Within HISS, Ag1 Al5 Co4 (1 1 0) (space group P4/mmm) (8.0 Å thick film) is found to have a theoretical bandgap of 0.00 eV.